Within r²SCAN+rVV10, methoxo(methyl)bis(methylcyclopentadienyl)hafnium adsorbed on a full inhibitor layer of aniline (bound by aniline → C6H6N* + ½ H2; 2.0 per nm²) on bare tungsten(110) (1.48 nm² periodic slab model) is found to have a shortest distance from the molecule's C to the surface's W of 2.80 Å, a height of the precursor's Hf above the undisturbed layer's top heavy atom of 2.5 Å and a net Bader charge of the adsorbed molecule of -0.05 e.